DFT results

According to DD-r2SCANH, the neutral O vacancy (site 4 of 8) in monoclinic Mg3O8Sn5 in Pm (32-site supercell) has a calculated widest gap in the density of states around EF of 1.414 eV and a calculated energy gap between occupied and unoccupied states of 1.414 eV.
At the HSE12s level, hexagonal Ge3Sc5 in P63/mcm shows a DOS within ~0.4 eV of EF of 0.449 states/eV per atom.
According to PBEsol, an Al-for-Ga substitution (site 1 of 3) in tetragonal Ca4Ga3Mg in P4/mmm (site fraction 1/12) has a DOS within ~0.4 eV of EF of 0.488 states/eV per atom.
At the HSE06 level, Lu substituting for Sr in BaSr2S3 in Immm (1 in 10) shows a substitutional energy of 1.1 eV.